Q: What does HSE06 hybrid DFT give for NaCl-type yttrium monosulfide?
A: The calculated energy gap is 0.00 eV.
Experiment gives it a band gap of 0 eV (a metal, no gap).

Q: What does DFT-LDA give for tetragonal Ba₂Ca₄P₂SbAs (I4mm)?
A: The calculated energy gap is 1.56 eV.